DFT results

## N$_5$Sc$_3$W (R-3)
r2SCAN meta-GGA results
E$_{form}$: -1.5 eV/atom

## Ni3In2Sb (P3m1), (0001) surface
the study of adsorption in HSE06+D4 (starting from r²SCAN's structures) results
energy of adsorption of hydrogen from D4-corrected HSE06: -0.50 eV
energy of adsorption of sulfur from D4-corrected HSE06: -1.10 eV
HSE06-D4 adsorption energy of H relative to that of S: 0.59 eV

## Ba6Zn6ZrS14 (I4/mcm), (110) surface
r2SCAN meta-GGA results
γ$_{surf}$: 0.6 J/m²

## Cu2NiSi (P21/m)
r2SCAN meta-GGA results
E$_{form}$: -0.2 eV/atom